First-principles data

hybrid DFT (HSE06) predicts that the Si diffusion step along Si(0)-Si(II)-O at the Si(001)-SiO2 boundary (structure A, entry 7, 2.40 Å Si-Si bond, 136° Si-O-Si angle) has a formation energy relative to the atom in crystalline Si of 3.24 eV, an energy change in the hop of -0.328 eV and a migration barrier of 0.826 eV.